First-principles data

## hexagonal calcium iridium copper arsenide Ca6IrCu5As6 (space group P-62m, hexagonal), (11-22) face
r2SCAN results
remark: on the IrCu2As3 side of (11−22), next to Ca and Ir
r2SCAN dissociative adsorption energy of CH4 (adjacent fragments): -1.14 eV

## tetragonal lutetium rhodium boride LuRh2B2 (space group I4/mmm, tetragonal), (001) face
r2SCAN results
remark: on (001), nearest to B and Lu
r2SCAN dissociative adsorption energy of CH4 (adjacent fragments): -0.62 eV

## indium monoantimonide, (110) face
r2SCAN results
remark: on (110), C next to In, H to Sb
r2SCAN dissociative adsorption energy of CH4 (adjacent fragments): 1.16 eV

## monoclinic Ge1 Mg2 N4 Si1 (space group Pc, monoclinic), (010) face
r2SCAN results
remark: on (010), C next to Ge, H to N
r2SCAN dissociative adsorption energy of CH4 (adjacent fragments): -2.32 eV